Zr(C2H4)Br3 adsorbed on Al-terminated D023-ZrAl3(110) by rev-vdW-DF2 → zirconium–hydrogen bond length in the adsorbate 2.25 Å, C–C bond distance in the adsorbate 1.54 Å